## amorphous In-Ga-Zn oxide (In:Ga:Zn = 2:1:1), In atom (bonded to 5 O; to 6 O without the defect; 3.68 Å from the defect) at an O vacancy holding two H (charge +2; as one H on metal and a hydroxyl; the missing O was bonded to 1 In, 1 Ga and 1 Zn; nearest metals Ga at 1.8 Å, Zn at 2.1 Å, In at 2.1 Å, Ga at 3.0 Å and Zn at 3.6 Å)
DFT-r2SCAN results
remark: such values missed their lab check, which had only other elements; a learned potential made the glass; includes a lasting rearrangement of the glass
¹¹⁵In quadrupolar coupling constant C_Q: -221 MHz
asymmetry ηQ of the quadrupole coupling tensor: 0.70

## a-InZnO (In:Zn = 1:1), In atom (bonded to 6 O; 3.96 Å from the defect) at interstitial H (charge -1; as H on metal; nearest metals Zn at 1.7 Å, In at 1.9 Å, Zn at 2.5 Å, Zn at 3.2 Å and In at 3.3 Å)
LAK on r²SCAN geometries results
remark: such values missed their lab check, which had only other elements; a learned potential made the glass; usually not the lowest form at this charge
¹¹⁵In quadrupolar coupling constant C_Q: -158 MHz

## glassy InGaZnO4, In atom (bonded to 6 O; 3.43 Å from the defect) at interstitial H (charge -1; as H on metal; nearest metals Zn at 1.7 Å, Ga at 1.9 Å, In at 3.0 Å, In at 3.3 Å and Zn at 3.4 Å)
HSE06 on r²SCAN geometries results
remark: such values missed their lab check, which had only other elements; a learned potential made the glass; usually not the lowest form at this charge
¹¹⁵In quadrupolar coupling constant C_Q: 191 MHz

## In-Ga-Zn oxide (amorphous, 3:1:1 metal atomic ratio), In atom (bonded to 5 O and 1 H; to 5 O without the defect; 1.93 Å from the defect) at an O vacancy holding one H (charge +1; as H on metal; the missing O was bonded to 1 In and 3 Zn; nearest metals Zn at 2.0 Å, Zn at 2.1 Å, Zn at 2.4 Å, In at 2.5 Å and In at 3.0 Å)
HSE06 on r²SCAN geometries results
remark: such values missed their lab check, which had only other elements; a learned potential made the glass
¹¹⁵In quadrupolar coupling constant C_Q: 273 MHz

## In-Ga-Zn oxide (amorphous, 10:1:1 metal atomic ratio), In atom (bonded to 5 O and 1 H; to 6 O without the defect; 2.31 Å from the defect) at an O vacancy holding one H (charge +1; as H on metal; the missing O was bonded to 4 In; nearest metals In at 2.2 Å, In at 2.2 Å, In at 2.3 Å, In at 2.3 Å and In at 3.4 Å)
DFT-r2SCAN results
remark: such values missed their lab check, which had only other elements; a learned potential made the glass
¹¹⁵In quadrupolar coupling constant C_Q: 149 MHz
asymmetry ηQ of the quadrupole coupling tensor: 0.54

## In-Ga-Zn oxide (amorphous, 1:4:1 metal atomic ratio), In atom (bonded to 5 O; to 6 O without the defect; 3.72 Å from the defect) at interstitial H (charge -1; as H on metal; nearest metals Ga at 1.6 Å, Ga at 2.9 Å, Ga at 3.1 Å, In at 3.2 Å and In at 3.2 Å)
DFT-r2SCAN results
remark: such values missed their lab check, which had only other elements; a learned potential made the glass; usually not the lowest form at this charge; includes a lasting rearrangement of the glass
¹¹⁵In quadrupolar coupling constant C_Q: 319 MHz
asymmetry ηQ of the quadrupole coupling tensor: 0.26

## In-Ga-Zn oxide (amorphous, 2:2:1 metal atomic ratio), In atom (bonded to 6 O; 2.86 Å from the defect) at interstitial H (charge -1; as a hydroxyl; nearest metals Ga at 2.4 Å, In at 2.6 Å, In at 2.6 Å, In at 2.6 Å and In at 2.9 Å)
HSE06 on r²SCAN geometries results
remark: such values missed their lab check, which had only other elements; a learned potential made the glass; it may ionize in a larger cell; metals trap two of the electrons, and in HSE06 such forms are almost never as stable as charge +1; the sign means little, as η is near 1
¹¹⁵In quadrupolar coupling constant C_Q: -136 MHz

## amorphous In2O3, In atom (neighbours O at 2.09, 2.11, 2.18, 2.26 and 2.47 Å; H at 1.83 Å; nearest metal In at 3.09 Å; 1.83 Å from the defect) at an O vacancy holding two H (charge 0; as two H on metals; the missing O was bonded to 4 In; nearest metals In at 1.8 Å, In at 2.4 Å, In at 2.5 Å, In at 3.1 Å and In at 3.7 Å)
HSE06 on r²SCAN geometries results
remark: such values missed their lab check, which had only other elements; a learned potential made the glass
¹¹⁵In quadrupolar coupling constant C_Q: 277 MHz
asymmetry ηQ of the quadrupole coupling tensor: 0.84

## amorphous In-Ga-Zn oxide (In:Ga:Zn = 5:1:6), In atom (bonded to 6 O at 2.08 to 2.61 Å), defect-free, quenched sample 1
LAK on r²SCAN geometries results
remark: such values missed their lab check, which had only other elements; a learned potential made the glass
¹¹⁵In quadrupolar coupling constant C_Q: 310 MHz

## In-Ga-Zn oxide (amorphous, 4:1:1 metal atomic ratio), In atom (bonded to 4 O; 3.31 Å from the defect) at an O vacancy holding one H (charge +1; as H on metal; the missing O was bonded to 4 In; nearest metals In at 2.0 Å, In at 2.3 Å, In at 2.6 Å, In at 2.6 Å and In at 3.5 Å)
DFT-r2SCAN results
remark: such values missed their lab check, which had only other elements; a learned potential made the glass
¹¹⁵In quadrupolar coupling constant C_Q: -155 MHz
asymmetry ηQ of the quadrupole coupling tensor: 0.37

## a-InZnO (In:Zn = 2:1), In atom (bonded to 5 O at 2.07 to 2.24 Å), quenched structure 1, no defects
LAK on r²SCAN geometries results
remark: such values missed their lab check, which had only other elements; a learned potential made the glass
¹¹⁵In quadrupolar coupling constant C_Q: -295 MHz

## a-InGaO (In:Ga = 3:1), In atom (bonded to 5 O and 1 H; to 6 O without the defect; 2.06 Å from the defect) at an O vacancy holding one H (charge +1; as H on metal; the missing O was bonded to 1 In and 2 Ga; nearest metals Ga at 1.8 Å, Ga at 2.2 Å, In at 2.3 Å, In at 3.2 Å and Ga at 3.2 Å)
DFT-r2SCAN results
remark: such values missed their lab check, which had only other elements; a learned potential made the glass
¹¹⁵In quadrupolar coupling constant C_Q: 195 MHz
asymmetry ηQ of the quadrupole coupling tensor: 0.67

## a-InGaO (In:Ga = 1:5), In atom (bonded to 6 O at 2.05 to 2.54 Å), quenched structure 2, no defects
r²SCAN with semicore states results
remark: such values missed their lab check, which had only other elements; a learned potential made the glass
¹¹⁵In quadrupolar coupling constant C_Q: -267 MHz

## In-Ga-Zn oxide (amorphous, 1:1:4 metal atomic ratio), In atom (bonded to 6 O at 2.03 to 2.33 Å), quenched structure 3, no defects
HSE06 on r²SCAN geometries results
remark: such values missed their lab check, which had only other elements; a learned potential made the glass
¹¹⁵In quadrupolar coupling constant C_Q: -326 MHz

## In-Ga-Zn oxide (amorphous, 1:1:2 metal atomic ratio), In atom (bonded to 6 O; 3.93 Å from the defect) at an O vacancy holding one H (charge +1; as H on metal; the missing O was bonded to 3 In and 1 Zn; nearest metals Zn at 1.9 Å, In at 2.2 Å, In at 2.3 Å, In at 2.7 Å and Zn at 3.6 Å)
DFT-r2SCAN results
remark: such values missed their lab check, which had only other elements; a learned potential made the glass; includes a lasting rearrangement of the glass
¹¹⁵In quadrupolar coupling constant C_Q: 192 MHz
asymmetry ηQ of the quadrupole coupling tensor: 0.42

## a-InGaO (In:Ga = 1:1), In atom (bonded to 6 O at 2.13 to 2.32 Å), quenched structure 4, no defects
r²SCAN with semicore states results
remark: such values missed their lab check, which had only other elements; a learned potential made the glass
¹¹⁵In quadrupolar coupling constant C_Q: -223 MHz

## amorphous In-Ga-Zn oxide (In:Ga:Zn = 4:2:3), In atom (bonded to 6 O at 2.08 to 2.34 Å), defect-free, quenched sample 4
r²SCAN with semicore states results
remark: such values missed their lab check, which had only other elements; a learned potential made the glass; the sign means little, as η is near 1
¹¹⁵In quadrupolar coupling constant C_Q: 207 MHz

## amorphous In-Zn oxide (In:Zn = 1:3), In atom (bonded to 4 O and 1 H; to 5 O without the defect; 1.90 Å from the defect) at an O vacancy holding one H (charge +1; as H on metal; the missing O was bonded to 1 In and 3 Zn; nearest metals In at 1.9 Å, Zn at 2.0 Å, Zn at 2.0 Å, Zn at 2.3 Å and Zn at 3.4 Å)
DFT-r2SCAN results
remark: such values missed their lab check, which had only other elements; a learned potential made the glass; includes a lasting rearrangement of the glass
¹¹⁵In quadrupolar coupling constant C_Q: 69 MHz
asymmetry ηQ of the quadrupole coupling tensor: 0.88

## amorphous In-Zn oxide (In:Zn = 5:1), In atom (with a share of the trapped electrons; neighbours O at 2.08, 2.20, 2.21 and 2.28 Å; nearest metal Zn at 2.98 Å; 2.12 Å from the defect) at an O vacancy (charge 0; the missing O was bonded to 4 In; nearest metals In at 2.0 Å, In at 2.1 Å, In at 2.3 Å, In at 2.4 Å and In at 3.5 Å)
DFT-r2SCAN results
remark: such values missed their lab check, which had only other elements; a learned potential made the glass; it may ionize in a larger cell
¹¹⁵In quadrupolar coupling constant C_Q: -144 MHz
asymmetry ηQ of the quadrupole coupling tensor: 0.54

## In-Ga-Zn oxide (amorphous, 5:1:3 metal atomic ratio), In atom (bonded to 6 O; 2.79 Å from the defect) at interstitial H (charge +1; as a hydroxyl; nearest metals Zn at 2.4 Å, In at 2.5 Å, In at 2.8 Å, In at 3.0 Å and In at 3.1 Å)
HSE06 on r²SCAN geometries results
remark: such values missed their lab check, which had only other elements; a learned potential made the glass
¹¹⁵In quadrupolar coupling constant C_Q: 199 MHz

## a-InGaO (In:Ga = 1:2), In atom (with a share of the trapped electrons; neighbours O at 2.04, 2.11, 2.18 and 2.35 Å; nearest metal In at 2.94 Å; 2.14 Å from the defect) at an O vacancy (charge 0; the missing O was bonded to 4 In; nearest metals In at 1.9 Å, In at 2.1 Å, In at 2.2 Å, Ga at 3.3 Å and In at 3.6 Å)
LAK on r²SCAN geometries results
remark: such values missed their lab check, which had only other elements; a learned potential made the glass
¹¹⁵In quadrupolar coupling constant C_Q: -293 MHz
asymmetry ηQ of the quadrupole coupling tensor: 0.50

## In-Ga-Zn oxide (amorphous, 3:1:2 metal atomic ratio), In atom (with a share of the trapped electrons; neighbours O at 2.06, 2.15 and 2.16 Å; nearest metal In at 2.87 Å; 1.28 Å from the defect) at an O vacancy holding one H (charge -1; as H on metal; the missing O was bonded to 2 In and 2 Zn; nearest metals In at 1.3 Å, In at 1.7 Å, In at 2.8 Å, Zn at 3.8 Å and Ga at 3.8 Å)
HSE06 on r²SCAN geometries results
remark: such values missed their lab check, which had only other elements; a learned potential made the glass; metals trap two of the electrons, and in HSE06 such forms are almost never as stable as charge +1
¹¹⁵In quadrupolar coupling constant C_Q: 398 MHz
asymmetry ηQ of the quadrupole coupling tensor: 0.53

## In-Ga-Zn oxide (amorphous, 1:3:2 metal atomic ratio), In atom (bonded to 5 O at 2.02 to 2.27 Å), quenched structure 5, no defects
LAK on r²SCAN geometries results
remark: such values missed their lab check, which had only other elements; a learned potential made the glass
¹¹⁵In quadrupolar coupling constant C_Q: -322 MHz

## In-Ga-Zn oxide (amorphous, 2:1:2 metal atomic ratio), In atom (bonded to 4 O at 2.03 to 2.08 Å), quenched structure 4, no defects
r²SCAN with semicore states results
remark: such values missed their lab check, which had only other elements; a learned potential made the glass
¹¹⁵In quadrupolar coupling constant C_Q: -199 MHz

## In-Ga-Zn oxide (amorphous, 2:3:1 metal atomic ratio), In atom (bonded to 5 O; 3.35 Å from the defect) at an O vacancy (charge 0; the missing O was bonded to 1 In, 1 Ga and 1 Zn; nearest metals Ga at 1.4 Å, Zn at 2.0 Å, In at 2.0 Å, In at 3.3 Å and Zn at 3.4 Å)
DFT-r2SCAN results
remark: such values missed their lab check, which had only other elements; a learned potential made the glass
¹¹⁵In quadrupolar coupling constant C_Q: -197 MHz
asymmetry ηQ of the quadrupole coupling tensor: 0.28